Compound & Symmetry & Theory & Formation energy [eV/atom] \\
\hline
Ti4MoC5 & R-3m & revTPSS & -0.80 \\